[hybrid DFT (HSE06)] MgTaGe(001) (P4/nmm, no. 129), t_film = 14.0 Å: density of states N(E) averaged over approximately E_F ± 0.2 eV = 0.461 states/eV per atom
[hybrid DFT (HSE06)] Hf4ZrC2N3 (C2/m, no. 12): density of states N(E) averaged over approximately E_F ± 0.2 eV = 0.193 states/eV per atom
[hybrid DFT (HSE06)] Sr2MgZn(110) (Fm-3m, no. 225), t_film = 11.2 Å: density of states N(E) averaged over approximately E_F ± 0.2 eV = 0.751 states/eV per atom
[DFT (r2SCAN)] MgSc2Ir, (110)-oriented slab, about 9 Å thick, orientation given in the ordered crystal's axes, with cobalt in place of the outermost iridium: density of states N(E) averaged over approximately E_F ± 0.2 eV = 0.770 states/eV per atom
[DFT-PBEsol] ScRhAs (Pnma), (001) surface, 15.0 Å film: density of states N(E) averaged over approximately E_F ± 0.2 eV = 0.763 states/eV per atom
[DFT (r2SCAN)] Au6In2Sn (C2/m), (010) surface, 8.0 Å film (remark: doubtful): density of states N(E) averaged over approximately E_F ± 0.2 eV = 0.307 states/eV per atom
[HSEsol] Sr6GeN2(010) (C2/m, no. 12), t_film = 10.5 Å: density of states N(E) averaged over approximately E_F ± 0.2 eV = 0.420 states/eV per atom
[r²SCAN+rVV10] WOF3 (Cmcm, no. 63), free-standing 2D crystal, 1L nanosheet: density of states N(E) averaged over approximately E_F ± 0.2 eV = 0.753 states/eV per atom